Simulation summary

crystal, symmetry, case, functional, remark, Em in the (001) plane [eV], upper-bound activation energy for migration in three dimensions [eV], "highest saddle-point energy for solute jumps, relative to the most stable solute–vacancy pair [eV]"
Ni-Al compound Ni2Al3, P-3m1, "palladium diffusion by exchange with a vacancy, on the Al sublattice, in a pair with one Al vacancy", optB86b-vdW on r2SCAN geometries, not checked against measurements; activation energies built on it missed their lab check, 1.30, 1.89, 1.30